Relaxed structures from a DFT study of the aqueous cleavage of the In-O bond of InCl2(H2O)-OIn(OH)2(H2O) (a cluster model of In2O3) by OH⁻; 3 further explicit waters, hydrolysis

They can include metastable forms and fragments. Learned potentials proposed many of the starting structures.

The reactants' complex (2 Cl, 13 H, 2 In and 9 O atoms, charge -1, singlet), relaxed in B3LYP-D4 in a continuum of water:
26
pbc="F F F"
O 1.13 -2.423 0.425
In -0.328 -1.641 -0.929
O -1.348 -3.35 -1.504
O 1.041 -0.572 -2.117
O -1.055 -0.369 0.63
In -0.734 1.802 0.594
O 1.309 1.335 -0.353
Cl 0.078 4.157 0.886
Cl -2.892 2.178 1.827
O -1.478 1.914 -1.394
O 0.379 1.295 2.582
O 2.217 -0.378 1.61
O -1.931 -0.492 -2.167
H 1.77 -2.973 -0.05
H 1.217 0.675 -1.117
H 0.615 -0.282 -2.937
H -2.257 2.488 -1.428
H 1.835 0.834 0.313
H -0.941 -4.114 -1.068
H -0.819 -0.733 1.497
H 0.808 2.078 2.964
H 1.114 0.654 2.367
H 3.076 -0.606 1.994
H 1.848 -1.22 1.169
H -1.826 0.492 -1.886
H -2.83 -0.749 -1.907

The products' complex (2 Cl, 13 H, 2 In and 9 O atoms, charge -1, singlet), relaxed in B3LYP-D4 in a continuum of water:
26
pbc="F F F"
O -3.293 1.536 -1.245
In -1.527 0.585 -0.764
O -0.558 1.164 0.982
O -2.635 -1.046 0.475
O -0.861 -0.966 -1.984
In 1.289 -2.014 1.116
O 1.549 -1.442 -0.83
Cl 3.012 -0.921 2.456
Cl 1.646 -4.405 1.363
O -0.556 -1.565 1.96
O 1.925 2.035 1.271
O 2.271 1.1 -1.308
O -0.13 1.995 -1.904
H -3.101 2.325 -1.773
H -0.56 0.384 1.57
H -3.336 -0.67 1.03
H -0.663 -2.002 2.819
H 0.658 -1.356 -1.263
H -1.911 -1.35 1.113
H -1.447 -1.73 -1.873
H 2.345 1.315 1.772
H 0.972 1.733 1.167
H 2.064 0.138 -1.125
H 2.297 1.502 -0.407
H 0.82 1.677 -1.755
H -0.273 1.976 -2.864

The products' complex (2 Cl, 13 H, 2 In and 9 O atoms, charge -1, singlet), relaxed in B3LYP-D4 in a continuum of water:
26
pbc="F F F"
O -2.684 0.842 -1.679
In -0.666 1.084 -1.141
O 1.131 1.414 -0.072
O -1.444 0.519 0.94
O -0.227 -1.106 -1.603
In 1.346 -2.255 1.455
O 1.949 -1.994 -0.538
Cl 2.998 -2.99 3.096
Cl 0.305 -4.489 0.934
O -0.46 -1.493 2.2
O 2.079 -0.098 1.726
O -1.233 3.305 -0.457
O 0.148 1.801 -2.955
H -2.788 1.086 -2.611
H 1.842 1.632 -0.692
H -1.049 -0.299 1.416
H -1.119 -2.204 2.226
H 0.651 -1.457 -1.211
H -2.402 0.369 0.908
H -0.92 -1.695 -1.265
H 1.678 0.528 0.999
H 1.826 0.278 2.583
H -0.92 3.51 0.44
H 2.591 -1.269 -0.59
H -2.196 3.429 -0.423
H -0.436 1.551 -3.687
